r2SCAN meta-GGA predicts that InGaSn2 in P4/mmm has a formation energy from the elements of 0.16 eV per atom.